crystal; system; functional; remark; result
fluorinated anatase TiO2(101), with 10.3 F per nm²; ligand transfer F* + AlCl(CH3)2 → CH3* + AlFCl(CH3), which hands CH3 to a top Ti atom (originally bonded to 4 O and 2 F), periodic surface cell, 1.16 nm² in area; transition-state theory on rev-vdW-DF2//r2SCAN+rVV10; "r2SCAN+rVV10 missed its lab check on barriers; a higher saddle may lie on the way; the path was followed in a higher electronic state; the products lie above the transition state"; "log10 of the rate of crossing the barrier in s⁻¹ (from the gas at 1 Torr, per free site, 150 °C) -2.3; log10 of the rate of crossing the barrier in s⁻¹ (from the gas at 1 Torr, per free site, 250 °C) -2.0; log10 of the rate of crossing the barrier in s⁻¹ (from the gas at 1 Torr, per free site, 350 °C) -1.9"
a-SiO2 with 4.1 F atoms/nm²; etch step (*O)2SiF2 + ClF3(g) → (*O)SiF3 + *OClF2 (ClF3 breaking the Si-O back bond), fourfold-coordinated Si, initially 1.56/1.58 Å from its F neighbors and 1.60/1.61 Å from its O neighbors, 1.61 Å bond dissociates, 1.45 nm² simulation cell; transition-state theory on rev-vdW-DF2//r2SCAN+rVV10; "r2SCAN+rVV10 missed its lab check on barriers; a lower path may exist; one patch of a glass that a learned potential made; one site of one small amorphous model; the surface is metastable, as it has a lower form"; "log10 of the rate of crossing the barrier in s⁻¹ (from the gas at 1 Torr, per free site, 25 °C) -6.5; log10 of the rate of crossing the barrier in s⁻¹ (from the gas at 1 Torr, per free site, 250 °C) -3.5; log10 of the rate of crossing the barrier in s⁻¹ (from the gas at 1 Torr, per free site, 600 °C) -1.7; log10 of the rate constant of crossing the barrier in s⁻¹ (from the adsorbed state, 25 °C) -1.5; log10 of the rate constant of crossing the barrier in s⁻¹ (from the adsorbed state, 250 °C) 4.2; log10 of the rate constant of crossing the barrier in s⁻¹ (from the adsorbed state, 600 °C) 7.2"
NH2/NH-terminated β-Si3N4(0001) (6.0 and 6.0 nm⁻², respectively); "reaction N-SiHCl2* + N → N-SiCl2* + NH (hydrogen abstraction by a radical; following N-H* + SiHCl3 → N-SiHCl2* + HCl; the grafted Si is bonded to one NH of the surface), simulation box cross-sectional area: 1.50 nm2"; transition-state theory on r2SCAN+rVV10; not checked against measurements; "log10 of the rate of crossing the barrier in s⁻¹ (from the gas at 1 Torr, per free site, 100 °C) 2.1; log10 of the rate of crossing the barrier in s⁻¹ (from the gas at 1 Torr, per free site, 200 °C) 2.7; log10 of the rate of crossing the barrier in s⁻¹ (from the gas at 1 Torr, per free site, 300 °C) 3.1; log10 of the rate of crossing the barrier in s⁻¹ (from the gas at 1 Torr, per free site, 400 °C) 3.4; log10 of the rate constant of crossing the barrier in s⁻¹ (from the adsorbed state, 100 °C) 8.2"
otherwise hydrogen-covered germanium (110) surface; reaction Si3H8(g) → Si3H7* + H* (dissociative adsorption) at two bonded surface atoms (bare Ge and bare Ge), slab model with a 1.36 nm² lateral cell; transition-state theory on HSE06-D3(BJ)//r2SCAN+rVV10; "r2SCAN+rVV10 missed its lab check on barriers; a lower path may exist"; "log10 of the rate of crossing the barrier in s⁻¹ (from the gas at 1 Torr, per free site, 300 °C) -1.3; log10 of the rate of crossing the barrier in s⁻¹ (from the gas at 1 Torr, per free site, 400 °C) -1.0; log10 of the rate of crossing the barrier in s⁻¹ (from the gas at 1 Torr, per free site, 500 °C) -0.8; log10 of the rate constant of crossing the barrier in s⁻¹ (from the adsorbed state, 300 °C) 4.4; log10 of the rate constant of crossing the barrier in s⁻¹ (from the adsorbed state, 400 °C) 5.5; log10 of the rate constant of crossing the barrier in s⁻¹ (from the adsorbed state, 500 °C) 6.4"
H/Si(100)-(2×1) with one H at each end of every dimer; reaction Si-H* + WCl5 → Si-WCl4* + HCl (ligand exchange on a hydrogen-ended surface), simulation box cross-sectional area: 1.18 nm2; transition-state theory on r2SCAN+rVV10; not checked against measurements; "log10 of the rate of crossing the barrier in s⁻¹ (from the gas at 1 Torr, per free site, 100 °C) -3.4; log10 of the rate of crossing the barrier in s⁻¹ (from the gas at 1 Torr, per free site, 200 °C) -2.7; log10 of the rate of crossing the barrier in s⁻¹ (from the gas at 1 Torr, per free site, 300 °C) -2.2; log10 of the rate of crossing the barrier in s⁻¹ (from the gas at 1 Torr, per free site, 400 °C) -1.8; log10 of the rate constant of crossing the barrier in s⁻¹ (from the adsorbed state, 100 °C) -0.4; log10 of the rate constant of crossing the barrier in s⁻¹ (from the adsorbed state, 200 °C) 2.4"
bare GaN(0001)-2×2 surface with Ga adatoms; "reaction SiH2Cl2(g) → SiH2Cl* + Cl* (dissociative adsorption; SiH2Cl goes to the Ga adatom and Cl to the Ga rest atom) at an adatom and the nearest rest atom (bare Ga and bare Ga), slab model with a 1.05 nm² lateral cell"; transition-state theory on RPBE//r2SCAN+rVV10; r2SCAN+rVV10 missed its lab check on barriers; "log10 of the rate of crossing the barrier in s⁻¹ (from the gas at 1 Torr, per free site, 700 °C) -1.7; log10 of the rate of crossing the barrier in s⁻¹ (from the gas at 1 Torr, per free site, 900 °C) -1.1; log10 of the rate of crossing the barrier in s⁻¹ (from the gas at 1 Torr, per free site, 1100 °C) -0.7"
amorphous Ta2O5 with an areal OH density of 4.7 groups/nm²; "reaction O-Zr(NMe2)3* + H2O → O-Zr(NMe2)2(OH)* + HNMe2 (co-reactant's ligand exchange; following O-H* + Zr(NMe2)4 → O-Zr(NMe2)3* + HNMe2; the grafted Zr is bonded to two O and one OH of the surface), slab model with a 1.27 nm² lateral cell"; transition-state theory on r2SCAN+rVV10; "this method missed its lab check on barriers; a higher saddle may lie on the way; one patch of a glass that a learned potential made; the reference surface relaxed to a lower form; the starting fragment isn't quite the equation's"; "log10 of the rate of crossing the barrier in s⁻¹ (from the gas at 1 Torr, per free site, 100 °C) 1.3; log10 of the rate of crossing the barrier in s⁻¹ (from the gas at 1 Torr, per free site, 200 °C) 1.5; log10 of the rate of crossing the barrier in s⁻¹ (from the gas at 1 Torr, per free site, 300 °C) 1.7; log10 of the rate of crossing the barrier in s⁻¹ (from the gas at 1 Torr, per free site, 400 °C) 1.8; log10 of the rate constant of crossing the barrier in s⁻¹ (from the adsorbed state, 100 °C) 1.6; log10 of the rate constant of crossing the barrier in s⁻¹ (from the adsorbed state, 200 °C) 3.8"
bare rutile SnO2(110); ligand transfer O* + CF4 → O-CF3* + F*, which hands F to a top Sn atom (originally bonded to 5 O), 1.29 nm² cell; transition-state theory on r2SCAN+rVV10; "not checked against measurements; sensitive to the slab's thickness"; "log10 of the rate of crossing the barrier in s⁻¹ (from the gas at 1 Torr, per free site, 150 °C) -14.6; log10 of the rate of crossing the barrier in s⁻¹ (from the gas at 1 Torr, per free site, 250 °C) -11.4; log10 of the rate of crossing the barrier in s⁻¹ (from the gas at 1 Torr, per free site, 350 °C) -9.1; log10 of the rate constant of crossing the barrier in s⁻¹ (from the adsorbed state, 150 °C) -9.4; log10 of the rate constant of crossing the barrier in s⁻¹ (from the adsorbed state, 250 °C) -5.3; log10 of the rate constant of crossing the barrier in s⁻¹ (from the adsorbed state, 350 °C) -2.5"
β-ZrF4(100) carrying one extra ZrF4 formula unit; ligand transfer F* + SOCl2 → Cl* + SOFCl, which hands Cl to the added Zr atom (originally bonded to 6 F), periodic surface cell, 1.54 nm² in area; transition-state theory on RPBE//r2SCAN+rVV10; "r2SCAN+rVV10 missed its lab check on barriers; a higher saddle may lie on the way; the barrier may be largely the molecule's release from another site"; "log10 of the rate of crossing the barrier in s⁻¹ (from the gas at 1 Torr, per free site, 150 °C) -13.6; log10 of the rate of crossing the barrier in s⁻¹ (from the gas at 1 Torr, per free site, 250 °C) -10.9; log10 of the rate of crossing the barrier in s⁻¹ (from the gas at 1 Torr, per free site, 350 °C) -9.0"
bare β-Ga2O3(010) slab; etch step CHF3(g) → CF2 (near the surface, with no covalent bond to it) + F (on 2 Ga) + H (on 1 O) (CHF3 breaking its C-F bond), simulation box with 1.37 nm² in-plane area; transition-state theory on r2SCAN+rVV10; "not checked against measurements; other bonds change too; the surface is metastable, as it has a lower form"; "log10 of the rate of crossing the barrier in s⁻¹ (from the gas at 1 Torr, per free site, 25 °C) 2.0; log10 of the rate of crossing the barrier in s⁻¹ (from the gas at 1 Torr, per free site, 250 °C) 1.9; log10 of the rate of crossing the barrier in s⁻¹ (from the gas at 1 Torr, per free site, 600 °C) 2.0; log10 of the rate constant of crossing the barrier in s⁻¹ (from the adsorbed state, 25 °C) 2.2; log10 of the rate constant of crossing the barrier in s⁻¹ (from the adsorbed state, 250 °C) 6.6; log10 of the rate constant of crossing the barrier in s⁻¹ (from the adsorbed state, 600 °C) 9.0"
pristine bixbyite Y2O3(111); etch step CH3Cl(g) → CH3 (on 1 O) + Cl (on 3 Y) (CH3Cl breaking its C-Cl bond), simulation box with 1.94 nm² in-plane area; transition-state theory on r2SCAN+rVV10; "not checked against measurements; a lower path may exist"; "log10 of the rate of crossing the barrier in s⁻¹ (from the gas at 1 Torr, per free site, 250 °C) -2.3; log10 of the rate of crossing the barrier in s⁻¹ (from the gas at 1 Torr, per free site, 600 °C) -0.1; log10 of the rate constant of crossing the barrier in s⁻¹ (from the adsorbed state, 25 °C) -10.2; log10 of the rate constant of crossing the barrier in s⁻¹ (from the adsorbed state, 250 °C) -0.4; log10 of the rate constant of crossing the barrier in s⁻¹ (from the adsorbed state, 600 °C) 4.9"
4H-SiC(11-20) surface covered with H atoms; "reaction Al(CH3)3(g) + H* → Al(CH3)2* + CH4(g) (exchange with a surface group; the two bonds swap partners) at a surface Si atom, simulation box cross-sectional area: 1.07 nm2"; transition-state theory on HSE06-D3(BJ)//r2SCAN+rVV10 with a ωB97M-V cluster correction; not checked against measurements; "log10 of the rate of crossing the barrier in s⁻¹ (from the gas at 1 Torr, per free site, 1100 °C) -3.7; log10 of the rate of crossing the barrier in s⁻¹ (from the gas at 1 Torr, per free site, 1350 °C) -2.9; log10 of the rate of crossing the barrier in s⁻¹ (from the gas at 1 Torr, per free site, 1600 °C) -2.2; log10 of the rate constant of crossing the barrier in s⁻¹ (from the adsorbed state, 1100 °C) 5.2; log10 of the rate constant of crossing the barrier in s⁻¹ (from the adsorbed state, 1350 °C) 6.3; log10 of the rate constant of crossing the barrier in s⁻¹ (from the adsorbed state, 1600 °C) 7.1"
AlN(10-10) clean surface; reaction H2 → H* + H* (dissociative adsorption), slab model with a 0.93 nm² lateral cell; transition-state theory on HSE06-D3(BJ)//r2SCAN+rVV10; r2SCAN+rVV10 missed its lab check on barriers; log10 of the rate of crossing the barrier in s⁻¹ (from the gas at 1 Torr, per free site, 400 °C) 5.2
clean GaP(110) surface; "etch step *GaCl2 + HCl(g) → *GaCl2-Cl + H (on 1 P), where Cl is shared with Ga (HCl splitting its H-Cl bond; once the site has reacted with 2 HCl), periodic surface cell, 1.25 nm² in area"; transition-state theory on HSE06-D3(BJ)//r2SCAN+rVV10; not checked against measurements; "log10 of the rate of crossing the barrier in s⁻¹ (from the gas at 1 Torr, per free site, 600 °C) 4.4; log10 of the rate constant of crossing the barrier in s⁻¹ (from an intermediate, 25 °C) -10.1; log10 of the rate constant of crossing the barrier in s⁻¹ (from an intermediate, 250 °C) -0.3; log10 of the rate constant of crossing the barrier in s⁻¹ (from an intermediate, 600 °C) 5.0"
bare Al(111); etch step CF4(g) → CF2 (on 1 Al) + 2 F (each on 1 Al) (CF4 breaking its C-F bond), 1.10 nm² cell; transition-state theory on RPBE//r2SCAN+rVV10; not checked against measurements; "log10 of the rate of crossing the barrier in s⁻¹ (from the gas at 1 Torr, per free site, 25 °C) -18.8; log10 of the rate of crossing the barrier in s⁻¹ (from the gas at 1 Torr, per free site, 250 °C) -9.1; log10 of the rate of crossing the barrier in s⁻¹ (from the gas at 1 Torr, per free site, 600 °C) -3.7"
F-terminated diamond(100)-(2×1) with one F per dimer atom; etch step F(g) → F (on the site's own C), with the surface's C-C parted (the first reaction of F• near the C-C back bond of (*C)2(*CF)CF), periodic surface cell, 1.01 nm² in area; transition-state theory on HSE06-D3(BJ)//r2SCAN+rVV10; "this method missed its lab check on barriers; another bond may react more easily; semilocal DFT tends to lower or remove radicals' barriers"; "log10 of the rate of crossing the barrier in s⁻¹ (from the gas at 1 Torr, per free site, 25 °C) -43.8; log10 of the rate of crossing the barrier in s⁻¹ (from the gas at 1 Torr, per free site, 250 °C) -23.4; log10 of the rate of crossing the barrier in s⁻¹ (from the gas at 1 Torr, per free site, 600 °C) -12.5"
fluorinated (-111) surface of monoclinic ZrO2 with 18.0 F atoms per nm²; ligand transfer F* + BBr3 → Br* + BFBr2, which hands Br to a top Zr atom (originally bonded to 5 F and 3 O), periodic surface cell, 1.33 nm² in area; transition-state theory on r2SCAN+rVV10; "this method missed its lab check on barriers; a higher saddle may lie on the way; the starting site has a lower form; the surface is metastable, as it has a lower form"; "log10 of the rate of crossing the barrier in s⁻¹ (from the gas at 1 Torr, per free site, 150 °C) 0.8; log10 of the rate of crossing the barrier in s⁻¹ (from the gas at 1 Torr, per free site, 250 °C) 0.8; log10 of the rate of crossing the barrier in s⁻¹ (from the gas at 1 Torr, per free site, 350 °C) 0.8; log10 of the rate constant of crossing the barrier in s⁻¹ (from the adsorbed state, 150 °C) 7.3; log10 of the rate constant of crossing the barrier in s⁻¹ (from the adsorbed state, 250 °C) 8.2; log10 of the rate constant of crossing the barrier in s⁻¹ (from the adsorbed state, 350 °C) 8.8"
HfF4(100); ligand transfer F* + WCl6 → Cl* + WFCl5, which hands Cl to a top Hf atom (originally bonded to 6 F), 1.52 nm² cell; transition-state theory on ωB97M-V//r2SCAN+rVV10; r2SCAN+rVV10 missed its lab check on barriers; "log10 of the rate of crossing the barrier in s⁻¹ (from the gas at 1 Torr, per free site, 150 °C) 2.2; log10 of the rate of crossing the barrier in s⁻¹ (from the gas at 1 Torr, per free site, 250 °C) 1.8; log10 of the rate of crossing the barrier in s⁻¹ (from the gas at 1 Torr, per free site, 350 °C) 1.5; log10 of the rate constant of crossing the barrier in s⁻¹ (from the adsorbed state, 150 °C) 3.7; log10 of the rate constant of crossing the barrier in s⁻¹ (from the adsorbed state, 250 °C) 5.4; log10 of the rate constant of crossing the barrier in s⁻¹ (from the adsorbed state, 350 °C) 6.5"
bare InAs(110); reaction N2H4 → NHNH2* + H* (dissociative adsorption), 1.57 nm² cell; transition-state theory on RPBE//r2SCAN+rVV10; r2SCAN+rVV10 missed its lab check on barriers; "log10 of the rate of crossing the barrier in s⁻¹ (from the gas at 1 Torr, per free site, 200 °C) -13.2; log10 of the rate of crossing the barrier in s⁻¹ (from the gas at 1 Torr, per free site, 300 °C) -10.7; log10 of the rate of crossing the barrier in s⁻¹ (from the gas at 1 Torr, per free site, 400 °C) -8.9; log10 of the rate constant of crossing the barrier in s⁻¹ (from the adsorbed state, 100 °C) -13.1; log10 of the rate constant of crossing the barrier in s⁻¹ (from the adsorbed state, 200 °C) -7.9; log10 of the rate constant of crossing the barrier in s⁻¹ (from the adsorbed state, 300 °C) -4.4"
surface-chlorinated monoclinic HfO2(-111) (Cl coverage: 9.2 atoms/nm²); ligand transfer Cl* + Hdmae → dmae* + HCl (dmae = 2-dimethylaminoethoxide), which hands dmae to a top Hf atom (originally bonded to 4 O and 3 Cl), periodic surface cell, 1.31 nm² in area; transition-state theory on rev-vdW-DF2//r2SCAN+rVV10; "r2SCAN+rVV10 missed its lab check on barriers; a lower path may exist; includes the strain of a crowded layer"; "log10 of the rate of crossing the barrier in s⁻¹ (from the gas at 1 Torr, per free site, 150 °C) -6.1; log10 of the rate of crossing the barrier in s⁻¹ (from the gas at 1 Torr, per free site, 250 °C) -5.0; log10 of the rate of crossing the barrier in s⁻¹ (from the gas at 1 Torr, per free site, 350 °C) -4.2; log10 of the rate constant of crossing the barrier in s⁻¹ (from the adsorbed state, 150 °C) 0.7; log10 of the rate constant of crossing the barrier in s⁻¹ (from the adsorbed state, 250 °C) 3.1; log10 of the rate constant of crossing the barrier in s⁻¹ (from the adsorbed state, 350 °C) 4.7"
AlSb (110) surface, otherwise clean; "reaction AsH3(g) + CH3* → AsH2* + CH4(g) (exchange with a surface group; the molecule's H atom bonds to the surface group's C atom, and the rest of the molecule stays on the surface) at a surface Al atom, H bonded to a neighbouring Sb, A = 1.61 nm² per cell"; transition-state theory on rev-vdW-DF2//r2SCAN+rVV10; not checked against measurements; "log10 of the rate of crossing the barrier in s⁻¹ (from the gas at 1 Torr, per free site, 400 °C) -0.7; log10 of the rate of crossing the barrier in s⁻¹ (from the gas at 1 Torr, per free site, 550 °C) -0.3; log10 of the rate of crossing the barrier in s⁻¹ (from the gas at 1 Torr, per free site, 700 °C) 0.1; log10 of the rate constant of crossing the barrier in s⁻¹ (from the adsorbed state, 400 °C) 4.8; log10 of the rate constant of crossing the barrier in s⁻¹ (from the adsorbed state, 550 °C) 6.0; log10 of the rate constant of crossing the barrier in s⁻¹ (from the adsorbed state, 700 °C) 6.9"
bare Rh(111) surface; reaction NH3 → NH2* + H* (dissociative adsorption), slab model with a 0.99 nm² lateral cell; transition-state theory on r2SCAN+rVV10; "this method missed its lab check on barriers; r2SCAN+rVV10's magnetism here may be an artefact"; "log10 of the rate of crossing the barrier in s⁻¹ (from the gas at 1 Torr, per free site, 300 °C) 1.5; log10 of the rate of crossing the barrier in s⁻¹ (from the gas at 1 Torr, per free site, 400 °C) 1.6; log10 of the rate constant of crossing the barrier in s⁻¹ (from the adsorbed state, 100 °C) -4.3; log10 of the rate constant of crossing the barrier in s⁻¹ (from the adsorbed state, 200 °C) -0.8; log10 of the rate constant of crossing the barrier in s⁻¹ (from the adsorbed state, 300 °C) 1.5; log10 of the rate constant of crossing the barrier in s⁻¹ (from the adsorbed state, 400 °C) 3.1"
YF3(010) slab; ligand transfer F* + Si(CH3)4 → CH3* + SiF(CH3)3, which hands CH3 to a top Y atom (originally bonded to 8 F), periodic surface cell, 1.66 nm² in area; transition-state theory on ωB97M-V//r2SCAN+rVV10; r2SCAN+rVV10 missed its lab check on barriers; "log10 of the rate of crossing the barrier in s⁻¹ (from the gas at 1 Torr, per free site, 150 °C) -22.1; log10 of the rate of crossing the barrier in s⁻¹ (from the gas at 1 Torr, per free site, 250 °C) -17.8; log10 of the rate of crossing the barrier in s⁻¹ (from the gas at 1 Torr, per free site, 350 °C) -14.8; log10 of the rate constant of crossing the barrier in s⁻¹ (from the adsorbed state, 150 °C) -15.6; log10 of the rate constant of crossing the barrier in s⁻¹ (from the adsorbed state, 250 °C) -10.5; log10 of the rate constant of crossing the barrier in s⁻¹ (from the adsorbed state, 350 °C) -7.0"
hydroxylated wurtzite ZnO(0001) surface with a bridging OH density of 5.6 nm⁻²; "reaction O-SnMe(NMe2)2* + H2O → O-SnMe(NMe2)(OH)* + HNMe2 (co-reactant's ligand exchange; following O-H* + SnMe(NMe2)3 → O-SnMe(NMe2)2* + HNMe2; the grafted Sn is bonded to one O and one OH of the surface), slab model with a 1.08 nm² lateral cell"; transition-state theory on HSE06-D3(BJ)//r2SCAN+rVV10; "r2SCAN+rVV10 missed its lab check on barriers; a barrierless path may exist; a higher saddle may lie on the way; the polar slab has an unscreened field; the reference surface relaxed to a lower form; the surface rearranged as it relaxed"; "log10 of the rate of crossing the barrier in s⁻¹ (from the gas at 1 Torr, per free site, 400 °C) 5.0; log10 of the rate constant of crossing the barrier in s⁻¹ (from an intermediate, 100 °C) -2.6; log10 of the rate constant of crossing the barrier in s⁻¹ (from an intermediate, 200 °C) 0.9; log10 of the rate constant of crossing the barrier in s⁻¹ (from an intermediate, 300 °C) 3.1; log10 of the rate constant of crossing the barrier in s⁻¹ (from an intermediate, 400 °C) 4.7"